Compound & Space group & System & Theory & Remark & Result \\
\hline
HfCo2Si2 & I4/mmm & r2SCAN structure & DFT-HSE06 & - & product ρλ of resistivity and mean free path (constant mean free path, along a) 18.3 ×10⁻¹⁶ Ω m²; product ρλ of resistivity and mean free path (constant mean free path, along c) 9.04 ×10⁻¹⁶ Ω m²; product ρλ of resistivity and mean free path (constant mean free path, from the conductivity's mean over directions) 13.6 ×10⁻¹⁶ Ω m² \\
Cl on O's site in amorphous Ga-Zn oxide (Ga:Zn = 1:1) & - & at an O site originally bonded to Ga at 1.79 Å, Zn at 1.90 Å, Zn at 1.95 Å, Fermi level at the conduction band minimum, against ½Cl2 and ½O2 & DFT-HSE06 & a learned potential made the glass; not checked against measurements; one site in one model & formation energy (charge +1) 2.35 eV \\
polar Pca2₁ ZrO$_2$ containing Gd on 12.5% of cation sites together with compensating O-site vacancies on 3.12% of O sites & - & (111) film, 0% biaxial strain, one Zr$_{28}$Gd$_4$O$_{62}$ SQS & DFT (LDA) & not checked against measurements; a more distorted form of the stress-free polar phase is lower & lattice constant a 5.224 Å; lattice constant b 5.070 Å; lattice constant c 5.123 Å \\
antipolar orthorhombic ZrO$_2$ (Pbca) with 3.12 cat.% La, 3.12 cat.% Ga and charge-compensating oxygen vacancies (1.56% of O sites) & - & no applied stress, one SQS realization with cell contents Zr$_{30}$LaGaO$_{63}$ & DFT-PBEsol & not checked against measurements & energy relative to the polar Pca21 phase -14.2 meV per formula unit \\
aqueous [NbOF(OH)$_2$(H$_2$O)$_2$] complex & - & dist. oct., spin mult. 1 & B3LYP-D4/C-PCM with no outer waters & - & bond length from Nb to F 1.968 Å; bond length from Nb to oxo 1.732 Å; shortest bond length from Nb to hydroxide 1.938 Å; longest bond length from Nb to hydroxide 1.956 Å; shortest bond length from Nb to water 2.290 Å; longest bond length from Nb to water 2.432 Å \\
interstitial C at the (101)[010] symmetric tilt grain boundary in θ-CuAl2 & - & 1.08 solute atoms per nm² & DFT-r2SCAN & a lower structure of the clean boundary exists & shortest C-Al distance 1.94 Å; expansion normal to the boundary, relative to the clean one 0.03 Å \\
clean W(110) & - & reaction WCl5 → WCl4* + Cl* at a full inhibitor layer of aniline (bound by aniline → C6H6N* + ½ H2; 2.0 per nm²), less one molecule per cell,, A = 1.48 nm² per cell & optB88-vdW//r²SCAN+rVV10 & not checked against measurements & transition-state energy (relative to the separated reactants) -5.77 eV; activation barrier (from the adsorbed state) 0.21 eV; reaction energy (from the separated reactants to the adsorbed products) -6.03 eV \\
amorphous SiO$_2$ with 4.1 OH/nm² & - & reaction O-H* + Ti(NMe2)4 → O-Ti(NMe2)3* + HNMe2 (Ti(NMe2)4 = tetrakis(dimethylamido)titanium) at a full inhibitor layer of acetic acid (bound by AcOH + OH* → C2H3O2* + H2O; 3.4 per nm²), A = 1.45 nm², P = 10 Pa & transition-state theory on rev-vdW-DF2//r²SCAN+rVV10 & not checked against measurements; from a constrained structure, not a true saddle; one patch of a glass that a learned potential made; the slab has a lower form; with estimated vibrations & log10 of the net rate per site in s⁻¹, ignoring competing reactions (150 °C) -11.1; log10 of the net rate per site in s⁻¹, ignoring competing reactions (250 °C) -10.0; log10 of the net rate per site in s⁻¹, ignoring competing reactions (350 °C) -9.2 \\
the gas-phase reaction GeEtCl3 → GeEtCl2 + Cl & - & - & a collision-limit estimate on ωB97M-V//PBE0-D3(BJ) & not checked against measurements & log10 of an upper bound on the high-pressure rate constant in s⁻¹ (200 °C) -25.9; log10 of an upper bound on the high-pressure rate constant in s⁻¹ (300 °C) -18.4; log10 of an upper bound on the high-pressure rate constant in s⁻¹ (400 °C) -13.1 \\
gas-phase dissociation Hf(OMe)3⁺ → Hf(OMe)2⁺ + OCH3 & - & - & ωB97M-V//ωB97X-D3(BJ) & not checked against measurements & dissociation energy at 0 K 5.10 eV \\
otherwise H-passivated Si(110) surface & - & reaction SiH3Cl(g) → SiH2Cl* + H* (dissociative adsorption) at two bonded surface atoms (bare Si and bare Si), A = 1.25 nm² per surface cell & HSE06-D3(BJ)//r²SCAN+rVV10 with a ωB97M-V cluster correction & r2SCAN+rVV10 missed its lab check on barriers & activation barrier (from the adsorbed state) 0.29 eV; transition-state energy (relative to the separated reactants) -0.18 eV; reverse barrier 2.26 eV; overall barrier (largest rise from any state to a later one) 0.29 eV \\
isolated neutral Al–P diatomic system & - & lowest electronic state found, head-on collision, vs. center-of-mass energy & scalar-relativistic MP2 & not checked against measurements & distance of closest approach (at 1000 eV) 0.3912 Å; distance of closest approach (at 3000 eV) 0.2381 Å \\
amorphous multicomponent oxide with In, Ga and Zn cations in a mole ratio of 5:1:3 & - & O atom (bonded to 2 In and 1 Zn at 1.90 to 2.11 Å), quenched sample no. 1, free of defects & r²SCAN with semicore states & such values missed their lab check; a learned potential made the glass & quadrupole coupling C_Q of ¹⁷O 3.99 MHz \\
clean C54 TiSi$_2$(001) surface & - & surface Si atom (bonded to 4 Ti and Si, and to Ru of the adsorbate; 0.1 Å above the adsorbate-free surface's top heavy atom) beside intact adsorbed RuCp2, adsorbed at an areal density of 0.64/nm² & RPBE ΔSCF on r²SCAN+rVV10 geometries & its lab check passed, but had no case like this; the thin slab distorts; the surface is metastable, as it has a lower form; partly dissociated, with a bond stretched by over 18% & core-level Si 2p3/2 binding energy (from the Fermi level, calibrated to one measured line) 99.27 eV; core-level Si 2p3/2 binding-energy shift (relative to the substrate's own line) 0.19 eV \\
SiCl$_3$N(C(CH$_3$)(NCH(CH$_3$)$_2$))(CH(CH$_3$)$_2$) on Si-terminated NiSi$_2$(111) & - & - & rev-vdW-DF2 & a lower, chelated state may have been missed & zero-point energy change on adsorption -0.01 eV; net Bader charge on the adsorbate -0.08 e; work function change on adsorption (one adsorbate per 1.54 nm²) -0.12 eV; highest harmonic wavenumber of the adsorbate 3065 cm-1 \\
intermediate in the gas-phase exchange of ligands between TiCl$_4$ and AlH(CH$_3$)$_2$ to give TiHCl$_3$ and Al(CH$_3$)$_2$Cl & - & S = 0, new bonds formed and old bonds not yet broken & ωB97X-D3(BJ) & - & entropy at 298 K and 1 bar relative to the separated reactants -157.4 J/(mol K); Ti-Al distance (additional bond between the two reactants) 3.02 Å; Ti-Al Mayer bond order (additional bond between the two reactants) 0.21; total Hirshfeld charge on the first reactant's atoms 0.00 e \\
aqueous cleavage of the Sb-O bond of Sb(OH)2-OSb(OH)2 (a cluster model of the native oxide of a III-V compound of Sb) by HF & - & 3 extra explicit H2O, [etchant] = 1 M, associative pathway & ωB97M-V/SMD//B3LYP-D4 & this method missed its lab check; no saddle was found, so a constrained structure stands in for it & Gibbs energy of the third transition state relative to the separated reactants (Sb-O breaks, 25 °C) 7.2 kJ/mol \\
amorphous InGaZnO$_4$ with 6.9 OH groups/nm² & - & surface Ga atom (bonded to 5 O; 4.4 Å below the adsorbate-free surface's top heavy atom) beside intact adsorbed AlMe2Cl, adsorbed at an areal density of 0.86/nm² & r²SCAN ΔSCF on r²SCAN+rVV10 geometries & its lab check passed, but had no case like this; one small patch, and a learned potential made the glass; the surface is metastable, as it has a lower form; a bond of the surface opens & core-level Ga 2p3/2 binding-energy shift (relative to the substrate's own line) 0.29 eV; initial-state part of the Ga 2p3/2 shift (relative to the substrate's own line) 0.14 eV; final-state (screening) part of the Ga 2p3/2 shift (relative to the substrate's own line) 0.15 eV \\
4H-SiC & P63mc & S on Si's site, on the quasi-cubic site of Si, net spin 0 μB at charge 0 and 1 μB at charge -1, in a metastable form at charge 0 & DFT-HSE06 & from an extrapolated curve; such barriers missed their lab check, and real ones can be far lower & classical capture barrier from the configuration-coordinate curves (electron capture at charge 0) 0.02 eV; Marcus capture barrier (electron capture at charge 0) 0.03 eV \\
Σ61 (954)[-111] symmetric tilt grain boundary in fcc Cu & - & - & PBEsol + Landauer transport & the same calculation in r2SCAN missed its lab check; a lower structure may exist & specific resistance 0.133 fΩ m²; mean electron reflection probability 13.0 %; Landauer conductance per area 0.9826 ×10¹⁵ S/m² \\
InMe3 adsorbed on hydroxylated α-Al2O3(0001), with 15.3 bridging OH per nm² & - & intact molecule, surface coverage 0.73 nm^-2 & RPA@PBEsol//r²SCAN+rVV10 & not checked against measurements & adsorption energy (negative if bound) -0.95 eV \\
electron-impact ion-pair formation from gas-phase PCl$_2$(NCO) giving PCl(NCO)⁺ and Cl⁻ & - & - & PBE0-D3(BJ)//ωB97X-D3(BJ) & not checked against measurements & thermochemical threshold energy at 0 K 8.03 eV \\
YAl$_3$N$_4$ & Cm, no. 8 & Sb incorporated on the Al sublattice, atomically ordered alloy, substitution at the 2a Wyckoff site, 4 neighbouring N atoms, average site–N distance 1.96 Å & r²SCAN with HSE06 band edges & the host's gap may be too narrow & transition level above valence band (0/-2) 2.87 eV; transition level below conduction band (0/-2) 0.84 eV \\
gaseous nBuSH & - & name: 1-butanethiol & CCSD(T)//ωB97X-D3(BJ) & - & vertical ionization energy 9.19 eV; adiabatic ionization energy 9.06 eV \\